A neutral vacancy on the Ga sublattice in InGaO3 in R32 (40-atom simulation cell, with respect to the elemental phases) was studied in PET-OMat-S (machine-learned potential), where its E_form equals 8.73 eV.

The (010) face of Fe3Co in Cmmm (t_film = 5.9 Å) was studied in PBEsol, where its work function φ equals 4.98 eV.

Within PBE, Cu2SnMoS6 in R3 is found to have a DOS within ~0.4 eV of E_F of 0.396 states/eV per atom.

Within PBE, the (0001) face of hexagonal germanium oxide (t_film = 7.7 Å) is found to have an ionization energy of 8.21 eV.